Computed values

With PBE, we obtain for HfZrIrP (#6) a mean density of states in a window of roughly ±0.2 eV centred on E_F of 0.647 states/eV per atom. With PBE, we obtain for Ta4VCN4 (#8) (+3% uniaxial strain along [001]) a calculated VBM–CBM gap of 0.0 eV. With r2SCAN, we obtain for GaAlP2 (P3m1) (-0.5% uniaxial strain along [0001]) a harmonic average of the effective mass of holes over crystal directions of 0.350 m_e, a total energy per atom referenced to zero strain of 0.284 meV/atom and an axial stress under uniaxial loading (tensile positive) of -0.898 GPa. Calculations on W3MoSi8 (Cmmm) (+1% biaxial strain in the (100) plane) with PBEsol (remark: doubtful: the average over energy may be far from the value at the Fermi level itself, and can even change the other way) yield a mean density of states in a window of roughly ±0.4 eV centred on E_F of 0.131 states/eV per atom.